First-principles data

Crystal	System	Method	Remark	s-channel spin population in the atom's projector augmented-wave sphere [electrons]	n_p↑ − n_p↓ within the atomic PAW sphere [electrons]
a-InGaZnO₄ model prepared by cooling at 270 K/ps	O atom (neighbours Ga at 1.79 Å (which has 3 O), Zn at 2.06 Å (4 O), In at 2.15 Å (6 O); 2.83 Å from the defect) at an O vacancy (charge +1; the missing O was bonded to 1 In, 1 Ga and 2 Zn; nearest metals Ga at 1.7 Å, In at 2.4 Å, Zn at 2.4 Å, Zn at 2.9 Å and Zn at 3.4 Å)	HSE06 on r²SCAN geometries	a learned potential made the glass; the structure isn't a minimum in HSE06; this form is never the stable one in HSE06	0.006	0.068